PET-MAD corrected by r2SCAN gives ZrZn3 (P6_3/mmc, #194) (temperature: 1000) a difference between the highest and lowest linear thermal expansion coefficients along the crystallographic axes over 300–1000 K, from molecular dynamics with a DFT-corrected machine-learning potential of 8.7 10⁻⁶/K.